Calculated properties

- amorphous WO3 with 4.1 OH/nm² (model of the native oxide on W), reaction Ru(PhEt)(Et-chd) → C16H21Ru* + H* (by C-H scission; Ru(PhEt)(Et-chd) = (1-ethyl-1,4-cyclohexadiene)(ethylbenzene)ruthenium), 1.46 nm² of surface per supercell: r2SCAN+rVV10 (remark: not checked against measurements; one patch of a glass that a learned potential made; the path runs on past a lower product) reaction energy (from the separated reactants to the adsorbed products) 0.08 eV
- C2H6* dissociation to 2 CH3* on the Si termination of NbSi2(10-12): r2SCAN+rVV10//rev-vdW-DF2 (remark: not checked against measurements) reaction energy (each species adsorbed separately) -0.93 eV
- elementary step SiH3Cl* → SiH3* + Cl* on the Si-terminated (111) surface of CoSi2 at a preadsorbed Si coverage of 16.1 nm⁻², slab area 1.12 × 10⁻¹⁴ cm² per cell: r2SCAN+rVV10//rev-vdW-DF2 (remark: not checked against measurements) reaction energy (each species adsorbed separately) -1.15 eV
- the reaction cyclo[C(CH3)(SiH2)CHCHCHCH]* → (MeCp)* + SiH2* on Sc/Si-terminated ScSi(010) (axes c < a < b): r2SCAN+rVV10//rev-vdW-DF2 (remark: not checked against measurements; the program warned about an electronic state) reaction energy (each species adsorbed separately) -1.33 eV
- reaction Al(CH2CHCH2)(N(CH3)2)2* → Al(N(CH3)2)2* + CH2CHCH2* on Al/Ir-terminated IrAl(110): rev-vdW-DF2 (remark: this method puts whole depositions too far uphill) reaction energy (each species adsorbed separately) -0.69 eV
- GaAs (110) surface, otherwise clean, reaction CH3* + H* → CH4(g) (recombinative desorption) at two top atoms that surface each other across a trough (Ga-CH3 and As-H), slab model with a 1.35 nm² lateral cell: HSE06-D3(BJ)//r2SCAN+rVV10 (remark: not checked against measurements) reaction energy (to the separated products) -0.53 eV, reaction energy (to the adsorbed products, before desorption) -0.76 eV, desorption energy of the gaseous product 0.23 eV
- the reaction Mo(N(CH3)2)* → Mo(CH3NCH2)* + H* on Si-terminated Mo5Si3(110): rev-vdW-DF2 (remark: this method puts whole depositions too far uphill) reaction energy (each species adsorbed separately) 0.07 eV
- Ge(100)-(2×1):F with one F per dimer atom, etch step (*Ge)2(*GeF)GeF + F2(g) → (*Ge)2GeF2 + *GeF2 (F2 breaking the Ge-Ge dimer bond), simulation box with 1.28 nm² in-plane area: rev-vdW-DF2//r2SCAN+rVV10 (remark: not checked against measurements) reaction energy (from the separated reactants to the product) -6.42 eV
- CH3C(CH2)O(ads) → CH2C(CH2)O(ads) + H(ads) on the Ru(10-15) surface: r2SCAN+rVV10//rev-vdW-DF2 (remark: not checked against measurements) reaction energy (each species adsorbed separately) -0.44 eV
- TiN(100) (clean surface), reaction [CH3O]* + Mo(PhEt)2 → [CH3O]Mo(PhEt)* + PhEt (Mo(PhEt)2 = bis(ethylbenzene)molybdenum) at a full inhibitor layer of trimethoxy(propyl)silane (bound by Si(nPr)(OMe)3 → SiC5H13O2* + CH3O*; 1.7 per nm²), less one molecule per cell,, 1.78 nm² of surface per supercell: r2SCAN+rVV10 (remark: not checked against measurements; its electronic state is in doubt) reaction energy (from the separated reactants to the adsorbed products) -1.45 eV, reaction energy (from the separated reactants to the separated products) -0.75 eV
- bare Cu(111) slab, reaction SiH3(NSi2H6) → SiH2(NSi2H6)* + H*, 0.88 nm² of surface per supercell: rev-vdW-DF2//r2SCAN+rVV10 (remark: not checked against measurements) reaction energy (from the separated reactants to the adsorbed products, with the surface annealed) -1.06 eV
- Ta(CH3O)3(ads) → Ta(CH3O)2(ads) + CH3O(ads) on Al3Ta(110) with Al termination: RPBE//rev-vdW-DF2 (remark: this method puts whole depositions too far uphill) reaction energy (each species adsorbed separately) 0.09 eV
- dissociation of adsorbed SiH4 into adsorbed SiH3 and H on Co/Si-terminated CoSi(100) with 8.5 preadsorbed Cl atoms per nm², slab area 1.17 × 10⁻¹⁴ cm² per cell: RPBE//rev-vdW-DF2 (remark: not checked against measurements; the surface itself rearranges) reaction energy (each species adsorbed separately) 0.97 eV
- hydroxylated m-ZrO2(-111) slab carrying 4.5 bridging OH per nm², reaction O-H* + MoCl5 → O-MoCl4* + HCl at a full inhibitor layer of trimethoxy(propyl)silane (bound by Si(nPr)(OMe)3 + H* → SiC5H13O2* + CH4O; 2.3 per nm²), 1.33 nm² of surface per supercell: optB88-vdW//r2SCAN+rVV10 (remark: not checked against measurements; a product has no bond to the surface, and might desorb; a surface atom is drawn up, over an unknown barrier; other bonds change too) reaction energy (from the separated reactants to the adsorbed products) -0.80 eV, reaction energy (from the separated reactants to the separated products) -0.10 eV
- bare W(110) slab, reaction Hf(MeCp)2Me(OMe) → Hf(MeCp)2(OMe)* + Me* (Hf(MeCp)2Me(OMe) = methoxo(methyl)bis(methylcyclopentadienyl)hafnium) at a full inhibitor layer of pyridine (bound by pyridine → C5H4N* + ½ H2; 4.7 per nm²), less one molecule per cell,, 1.48 nm² of surface per supercell: rev-vdW-DF2//r2SCAN+rVV10 (remark: not checked against measurements; a product has no bond to the surface, and might desorb) reaction energy (from the separated reactants to the adsorbed products) 0.13 eV
- a-HfO2 (6.7 OH/nm²), reaction O-H* + HfCp(NMe2)3 → O-Hf(C5H5)(NMe2)2* + HNMe2 (HfCp(NMe2)3 = (cyclopentadienyl)tris(dimethylamido)hafnium) at a full inhibitor layer of CF3COOH (bound by CF3COOH + OH* → C2O2F3* + H2O; 4.2 per nm²), 1.19 nm² of surface per supercell: optB88-vdW//r2SCAN+rVV10 (remark: not checked against measurements; a surface atom is drawn up, over an unknown barrier; one patch of a glass that a learned potential made) reaction energy (from the separated reactants to the adsorbed products) -0.72 eV, reaction energy (from the separated reactants to the separated products) -0.15 eV
- dissociation of adsorbed Al(CH3CH(CH2)CH3)(acac) into adsorbed Al(CH3CH(CH2)CH3) and adsorbed acac on the Al/Co-terminated CoAl(110) surface, acac: acetylacetonate: rev-vdW-DF2 (remark: this method puts whole depositions too far uphill; the program warned about an electronic state) reaction energy (each species adsorbed separately) 0.56 eV
- MoSi2(10-11) surface reaction SiFI3* → SiFI2* + I* (hexagonal crystal structure, Si-terminated slab): RPBE//rev-vdW-DF2 (remark: not checked against measurements; an adsorbate has partly split; the surface itself rearranges) reaction energy (each species adsorbed separately) -0.92 eV
- CNH(ads) → CN(ads) + H(ads) on the Mo(111) surface: r2SCAN+rVV10//rev-vdW-DF2 (remark: not checked against measurements) reaction energy (each species adsorbed separately) -0.74 eV
- CH3CH* dissociation into CH3* and CH* on the Al/Sc-terminated Al3Sc(111) surface: rev-vdW-DF2 (remark: not checked against measurements) reaction energy (each species adsorbed separately) 0.57 eV
- Al(C2H5)* + H* → Al* + C2H6* on the Al-terminated RuAl(100) surface: RPBE//rev-vdW-DF2 (remark: this method puts whole depositions too far uphill) reaction energy (each species adsorbed separately) -0.53 eV
- AlN (10-10) surface, otherwise clean, reaction H* + H* → H2(g) (recombinative desorption) at two bonded surface atoms (Al-H and N-H), slab model with a 1.23 nm² lateral cell: ωB97M-V//r2SCAN+rVV10 (remark: not checked against measurements) reaction energy (to the separated products) 1.76 eV, reaction energy (to the adsorbed products, before desorption) 1.49 eV, desorption energy of the gaseous product 0.26 eV
- a-TiO2 (4.1 OH/nm²), reaction O-H* + MoO2Cl2 → O-MoO2Cl* + HCl at a full inhibitor layer of 3-hexyne (bound by hexyne + H* → C6H11*; 2.7 per nm²), less one molecule per cell,, 1.46 nm² of surface per supercell: HSE06-D3(BJ)//r2SCAN+rVV10 (remark: not checked against measurements; one patch of a glass that a learned potential made) reaction energy (from the separated reactants to the adsorbed products) -1.10 eV
- Pd (111) surface, no adsorbates, etch step CCl4(g) → CCl3 (on 2 Pd) + Cl (on 3 Pd), where the CCl3 is held only through its Cl, with no bond from its C to the surface (CCl4 breaking its C-Cl bond), periodic surface cell, 1.05 nm² in area: RPBE//r2SCAN+rVV10 (remark: not checked against measurements; a far lower form of the product probably exists; its electronic state is in doubt) reaction energy (from the separated reactants to the product) 0.53 eV